Simulation summary

compound  space group  method  result
B12NaSr  Fm-3m  r2SCAN  wavelength of the dip in reflectivity 680 nm; dip reflectance 2 %
YPaPu2N4  P2/m  r2SCAN  mean atomic volume 15.2 A^3/atom
Tl3Ce2VSe6  C2/m  r²SCAN+rVV10  mean atomic volume 28.1 A^3/atom
Pb3Yb  Pm-3m  r2SCAN  Pb 6p orbital occupancy per atom 2.3; lead 6p band centre (filled states only, Fermi level at zero) -2.68 eV
C10H4I2  P21/c  r²SCAN+rVV10 shifted to the HSE06 gap  direct-transition absorption onset at α = 1 × 10⁴ cm⁻¹ 3.39 eV; calculated excess of the optical onset over the energy gap 0.01 eV; direct-transition absorption onset at α = 10 × 10⁴ cm⁻¹ 3.43 eV; α at 589 nm (direct transitions only) 0.00 per μm; ideal solar cell efficiency for a 0.5 μm thick absorber with direct absorption only 1.7 %
ordered Rb0.5K0.5AlBr4  R-3  r²SCAN+rVV10  mean Rb Bader volume 31.0 Å³; mean K Bader volume 22.8 Å³; mean Al Bader volume 5.3 Å³; mean Br Bader volume 42.8 Å³
BiInCl4  C2/c  HSE06  calculated E_g (direct) 3.19 eV; calculated band gap with SOC 2.32 eV; calculated smallest direct gap including spin–orbit coupling (SOC) 2.50 eV
Am  Fm-3m  r2SCAN  Am-projected spin moment magnitude from a calculation with spin-orbit coupling 6.75 μ_B